Computed values

According to r2SCAN+rVV10, the reaction Cl(g) → Cl(surface) on GaN(10-10) surface carrying 6.1 adsorbed chlorine atoms per nm², with no adsorbates beforehand (0.99 nm² cell) (remark: not checked against measurements; a rebuilt layer, which a real surface needn't reach) has a mean energy change of the reaction on going from zero to this coverage of -2.94 eV.
According to rev-vdW-DF2//r2SCAN+rVV10, the reaction 1/2 N2(g) → N(surface) on Si(100)-p(2×2) + 10.2 N/nm², adsorbed on the bare buckled-dimer surface (1.18 nm² cell) (remark: r2SCAN+rVV10 missed its lab check on metals; a rebuilt layer, which a real surface needn't reach) has a mean energy change of the reaction on going from zero to this coverage of -1.38 eV and a mean energy of reaction for raising the coverage from 6.8 per nm² to this value of -1.70 eV.
At the RPBE//r2SCAN+rVV10 level, the reaction 1/2 Br2(g) → Br(surface) on C54-type TiSi₂(001), clean and reconstructed, after Br adsorption at 3.8 nm⁻² (1.57 nm² cell) (remark: not checked against measurements; a rebuilt layer, which a real surface needn't reach) shows a mean energy change of the reaction on going from zero to this coverage of -1.92 eV and a mean energy of reaction for raising the coverage from 0.6 per nm² to this value of -1.97 eV.
At the HSE06//r2SCAN+rVV10 level, the reaction O(surface) + 2 HF(g) → 2 F(surface) + H2O(g) on rearranged form of fluorinated α-Al2O3(1-102), with terminal F and bridging F, after replacing 2.5 O per nm² by 2 F each (1.22 nm² cell) (remark: not checked against measurements; a rebuilt layer, which a real surface needn't reach) shows a mean energy change of the reaction on going from zero to this coverage of -1.57 eV and a mean energy of reaction for raising the coverage from 1.6 per nm² to this value of -1.50 eV.